{"formula": "Zr2Mo2C3", "sg": "R-3m", "xc": "r²SCAN", "magnetic moment [μB/atom]": 0.00}
{"formula": "KAgO (potassium silver oxide)", "sg": "I4/mmm", "xc": "r²SCAN", "magnetic moment [μB/atom]": 0.00}
{"formula": "defect chalcopyrite HgIn2Te4", "xc": "r²SCAN+rVV10", "magnetic moment [μB/atom]": 0.00}
{"formula": "intermetallic Y2Rh3Al9", "sg": "Cmcm", "xc": "r²SCAN", "magnetic moment [μB/atom]": 0.00}
{"formula": "Y4Si3 (yttrium silicide)", "sg": "I-43d", "xc": "revTPSS", "magnetic moment [μB/atom]": 0.00}
{"formula": "InAl2N3 (indium aluminum nitride)", "sg": "Cmc21", "xc": "r²SCAN+rVV10", "magnetic moment [μB/atom]": 0.00}
{"formula": "InGaSe2 (indium gallium selenide)", "sg": "P3m1", "xc": "rev-vdW-DF2", "magnetic moment [μB/atom]": 0.00}
{"formula": "TiNb2C3", "sg": "C2/m", "xc": "r²SCAN", "magnetic moment [μB/atom]": 0.00}
{"formula": "CaGa2Te4 (calcium gallium telluride)", "sg": "Cccm", "xc": "r²SCAN", "magnetic moment [μB/atom]": 0.00}
{"formula": "RbPt2S3 (rubidium platinum sulfide)", "sg": "R-3m", "xc": "r²SCAN", "magnetic moment [μB/atom]": 0.00}
{"formula": "BaRhSb2 (barium rhodium antimonide)", "sg": "Cmcm", "xc": "r²SCAN", "magnetic moment [μB/atom]": 0.00}
{"formula": "BiS5Se", "sg": "P1", "xc": "r²SCAN+rVV10", "magnetic moment [μB/atom]": 0.00}
{"formula": "Sr2CoTaO6 (strontium cobalt tantalum oxide)", "sg": "Fm-3m", "xc": "r²SCAN+U", "magnetic moment [μB/atom]": 0.00}
{"formula": "YTi4N6", "sg": "Cmcm", "xc": "r²SCAN", "magnetic moment [μB/atom]": 0.00}
{"formula": "F6SiZn", "sg": "R-3", "xc": "r²SCAN+rVV10", "magnetic moment [μB/atom]": 0.00}
{"formula": "CaDy3Mn4Si4 (calcium dysprosium manganese silicide)", "sg": "P4mm", "xc": "r²SCAN", "remark": "4f moments left out", "magnetic moment [μB/atom]": 0.00}
{"formula": "Si(SeO3)2", "sg": "P21/c", "xc": "r²SCAN+D4", "magnetic moment [μB/atom]": 0.00}
{"formula": "intermetallic Hf2Mn", "sg": "I4/mcm", "xc": "r²SCAN+rVV10", "magnetic moment [μB/atom]": 0.00}
{"formula": "HfNbC (hafnium niobium carbide)", "sg": "Pnma", "xc": "r²SCAN", "magnetic moment [μB/atom]": 0.00}
{"formula": "La2Ni2O9Sr2Tl", "sg": "Fmm2", "xc": "r²SCAN", "magnetic moment [μB/atom]": 0.00}
{"formula": "intermetallic Ni15Zn4Al", "sg": "P4/mmm", "xc": "r²SCAN", "magnetic moment [μB/atom]": 0.34}
{"formula": "CuZn2AlS4", "sg": "I-42m", "xc": "r²SCAN", "magnetic moment [μB/atom]": 0.00}
{"formula": "Mn13Ge2 (manganese germanide)", "sg": "P-3m1", "xc": "r²SCAN", "magnetic moment [μB/atom]": 0.00}
{"formula": "intermetallic SmGa2", "sg": "P6/mmm", "xc": "r²SCAN", "remark": "4f moments left out", "magnetic moment [μB/atom]": 0.00}